Calculated properties

Rb$_{2}$Pd$_{3}$S$_{4}$ (Fmmm, no. 69) | r²SCAN | ρ 4.56 g cm⁻³ | signed distance to the hull of all other phases (positive above) -67 meV per atom | atomisation energy per atom 3.71 eV per atom
MgTi$_{4}$S$_{8}$ (F-43m, no. 216) | r²SCAN | ρ 3.02 g cm⁻³ | signed distance to the hull of all other phases (positive above) 23 meV per atom | atomisation energy per atom 4.95 eV per atom | DOS at E$_{F}$ 0.27 per eV per atom
MoSi$_{7}$Se$_{8}$S$_{7}$F (P1, no. 1) | r2SCAN+rVV10 | ρ 3.30 g cm⁻³ | signed distance to the hull of all other phases (positive above) 132 meV per atom | atomisation energy per atom 4.14 eV per atom
SbAsO$_{3}$ (Cc, no. 9) | r2SCAN+rVV10 | ρ 4.83 g cm⁻³ | signed distance to the hull of all other phases (positive above) 21 meV per atom | atomisation energy per atom 4.25 eV per atom
CaY2Th2Se8 (R-3m) | r2SCAN+rVV10 | ρ 5.54 g cm⁻³ | signed distance to the hull of all other phases (positive above) 105 meV per atom | atomisation energy per atom 5.52 eV per atom
AcTcGe$_{3}$ (Pm-3n, no. 223) | r²SCAN | ρ 8.70 g cm⁻³ | signed distance to the hull of all other phases (positive above) 99 meV per atom
La$_{16}$Ga$_{8}$AsN$_{23}$ (P2, no. 3) | r2SCAN+rVV10 | ρ 6.87 g cm⁻³ | signed distance to the hull of all other phases (positive above) 57 meV per atom | atomisation energy per atom 5.56 eV per atom
Zn$_{2}$TaN$_{3}$ (Cmc2$_{1}$, no. 36) | r²SCAN | ρ 7.78 g cm⁻³ | signed distance to the hull of all other phases (positive above) -107 meV per atom | atomisation energy per atom 4.90 eV per atom
YGa6Sb3Se6 (P63mc) | r2SCAN+rVV10 | ρ 4.99 g cm⁻³ | signed distance to the hull of all other phases (positive above) 55 meV per atom | atomisation energy per atom 3.65 eV per atom
KMnW$_{2}$O$_{8}$ (P-1, no. 2) | r²SCAN | ρ 6.33 g cm⁻³ | signed distance to the hull of all other phases (positive above) 31 meV per atom
Si7Se4S10 (Ibam) | r2SCAN+rVV10 | ρ 2.60 g cm⁻³ | signed distance to the hull of all other phases (positive above) 16 meV per atom | atomisation energy per atom 4.24 eV per atom
rhombohedral trinickel disulphide | r²SCAN | ρ 6.07 g cm⁻³ | signed distance to the hull of all other phases (positive above) -43 meV per atom | atomisation energy per atom 4.41 eV per atom | DOS at E$_{F}$ 0.40 per eV per atom; vs expt.: density = 5.82 g/cm³ (heazlewoodite), cohesive energy = 4.3 eV per atom
Ti$_{2}$Si$_{2}$O$_{7}$ (C2/m, no. 12) | r2SCAN+U | ρ 3.60 g cm⁻³ | signed distance to the hull of all other phases (positive above) 3 meV per atom
As$_{7}$P (R3m, no. 160) | r2SCAN+D4 | ρ 5.34 g cm⁻³ | signed distance to the hull of all other phases (positive above) 22 meV per atom | DOS at E$_{F}$ 0.11 per eV per atom
Hf$_{3}$Co$_{8}$Ni$_{4}$ (Fm-3m, no. 225) | r²SCAN | ρ 10.93 g cm⁻³ | signed distance to the hull of all other phases (positive above) 134 meV per atom | atomisation energy per atom 5.19 eV per atom | DOS at E$_{F}$ 0.84 per eV per atom
CoRu$_{2}$Zn (P-6m2, no. 187) | r²SCAN | ρ 10.48 g cm⁻³ | signed distance to the hull of all other phases (positive above) 197 meV per atom | atomisation energy per atom 4.56 eV per atom | DOS at E$_{F}$ 0.76 per eV per atom
ZnIn$_{6}$Al$_{2}$GeN$_{10}$ (P1, no. 1) | r²SCAN | ρ 6.25 g cm⁻³ | signed distance to the hull of all other phases (positive above) 43 meV per atom | atomisation energy per atom 4.15 eV per atom
α-lanthanum metaborate | r²SCAN | ρ 4.20 g cm⁻³ | atomisation energy per atom 6.93 eV per atom; vs expt.: density = 4.219 g/cm³ (single crystal, calculated from X-ray cell)
Ni$_{3}$CuH (Pm-3m, no. 221) | r²SCAN | ρ 8.91 g cm⁻³ | signed distance to the hull of all other phases (positive above) 42 meV per atom | atomisation energy per atom 3.99 eV per atom | DOS at E$_{F}$ 0.72 per eV per atom
NbGa$_{2}$ (Pnma, no. 62) | r²SCAN | ρ 8.01 g cm⁻³ | signed distance to the hull of all other phases (positive above) 0 meV per atom | atomisation energy per atom 4.41 eV per atom | DOS at E$_{F}$ 0.33 per eV per atom
In3TiSe3S2 (P3) | r2SCAN+rVV10 | ρ 4.80 g cm⁻³ | signed distance to the hull of all other phases (positive above) 20 meV per atom | atomisation energy per atom 3.94 eV per atom
NiRh$_{3}$ (Pm-3m, no. 221) | r²SCAN | ρ 11.61 g cm⁻³ | atomisation energy per atom 5.22 eV per atom | DOS at E$_{F}$ 0.945 per eV per atom
Ba24BeHf5O36 (P-1) | r2SCAN0 | ρ 6.64 g cm⁻³ | signed distance to the hull of all other phases (positive above) 113 meV per atom
LaMnSi (P4/nmm, no. 129) | HSE06 | ρ 5.40 g cm⁻³ | signed distance to the hull of all other phases (positive above) -42 meV per atom
K$_{2}$Cu$_{2}$Pt$_{3}$S$_{8}$ (C2/m, no. 12) | r²SCAN | ρ 5.20 g cm⁻³ | signed distance to the hull of all other phases (positive above) 26 meV per atom | atomisation energy per atom 3.97 eV per atom
InGaS2 (Cmc21) | r2SCAN+rVV10 | ρ 4.31 g cm⁻³ | signed distance to the hull of all other phases (positive above) 17 meV per atom | atomisation energy per atom 3.68 eV per atom
Ba$_{3}$MgAu$_{5}$ (Pmmn, no. 59) | r²SCAN | ρ 9.06 g cm⁻³ | signed distance to the hull of all other phases (positive above) 7 meV per atom | atomisation energy per atom 3.53 eV per atom | DOS at E$_{F}$ 0.48 per eV per atom
tungsten(IV) fluoride (Immm, no. 71) | r2SCAN+rVV10 | ρ 6.76 g cm⁻³ | signed distance to the hull of all other phases (positive above) 161 meV per atom | atomisation energy per atom 4.91 eV per atom; vs expt.: WF4 (phase not stated): cohesive energy = 4.93 eV per atom (heats of formation)
CaLaInSnO$_{6}$ (Pc, no. 7) | r²SCAN | ρ 6.36 g cm⁻³ | signed distance to the hull of all other phases (positive above) 16 meV per atom | atomisation energy per atom 5.52 eV per atom
Y$_{2}$Zr$_{3}$N$_{4}$ (R-3m, no. 166) | r²SCAN | ρ 6.39 g cm⁻³ | signed distance to the hull of all other phases (positive above) 93 meV per atom | atomisation energy per atom 6.62 eV per atom | DOS at E$_{F}$ 0.30 per eV per atom
Cu$_{11}$Mg$_{4}$Sn$_{4}$SbPo$_{4}$Te$_{16}$ (I-42m, no. 121) | r2SCAN+rVV10 | ρ 5.97 g cm⁻³ | signed distance to the hull of all other phases (positive above) 57 meV per atom | atomisation energy per atom 3.23 eV per atom | DOS at E$_{F}$ 0.07 per eV per atom
ScMo$_{3}$ (Fm-3m, no. 225) | r²SCAN | ρ 8.42 g cm⁻³ | signed distance to the hull of all other phases (positive above) 157 meV per atom | atomisation energy per atom 5.07 eV per atom | DOS at E$_{F}$ 0.94 per eV per atom